DFT results

When Cl4PdPtS4 in P-1 is calculated with HSE06+D3(BJ), the mixing energy relative to PtS2Cl2 and PdS2Cl2 in the C2/m structure is 0.539 meV atom⁻¹.